Computed values

With r²SCAN, we obtain for the Au_Mg^{0} defect in Au4ScMg2Sr [No. 166] (32-atom supercell, referenced to the pure elements) a formation energy E_f of 0.3 eV. Calculations on the Hf_Al^{0} defect in AlPt5Hf [No. 123] (28-atom supercell, referenced to the pure elements) with GGA-PBEsol yield a formation energy E_f of 1.2 eV. Calculations on the Va_Cu^{0} defect in In4CuCa [No. 11] (24-atom supercell, referenced to the pure elements) with mBEEF (remark: doubtful: it includes the strain energy of another functional's geometry) yield a formation energy E_f of 0.3 eV. Calculations on a neutral Ta vacancy (site 3 of 3) in Ta3Nb2TiC6 [P1] (24-atom cell, from the pure elements) with MACE-MPA-0 (machine-learned potential) yield a formation energy E_f of 5.2 eV. With GGA-PBEsol, we obtain for the Rh_i^{0} defect in Pd3RhCa2Ge4 [No. 115] (40-atom supercell, referenced to the pure elements) a formation energy E_f of 1.2 eV. With HSE, we obtain for the Va_N^{0} defect (site 4 of 4) in ordered Ga1.5Al1.5N2As [No. 156] (36-atom supercell, referenced to the pure elements) (remark: doubtful: it includes the strain energy of another functional's geometry) a formation energy E_f of 2.9 eV. With GGA-PBEsol, we obtain for the Va_As^{0} defect (3-fold site) in Pd3Ba2As3 [No. 71] (32-atom supercell, referenced to the pure elements) a formation energy E_f of 2.0 eV. Calculations on the Va_S^{0} defect in a sheet of ordered GaTe0.5S0.5 (48-atom supercell, referenced to the pure elements) with HSE (remark: doubtful: it includes the strain energy of another functional's geometry) yield a formation energy E_f of 3.6 eV.